DFT results

Task: estimate the r²SCAN+rVV10 result for a rearranged model of OH-containing a-SiO2 with HF adsorbed at an areal density of 2.8 nm⁻² (A = 1.45 nm² per surface cell) (remark: a rebuilt layer, which a real surface needn't reach; one patch of a glass that a learned potential made).
Answer: number of broken back bonds in the cell 5

Task: estimate the TASK result for near-interfacial O_i defect in an a-HfO2/a-In3GaZn2O8 stack (a-HfO2, 1.4 Å from interface 2, neighbours 2 Hf + 1 O at q = 0, 2 Hf + 1 Zn at q = -2) (remark: one site in one model; a metastable level in HSE06; the defect moves or rebonds away from this site; not converged with the cell's size; the same calculation in HSE06 missed its lab check).
Answer: transition level above valence band of amorphous In3GaZn2O8 (0/-1) 1.26 eV and transition level above valence band of amorphous In3GaZn2O8 (-1/-2) 0.23 eV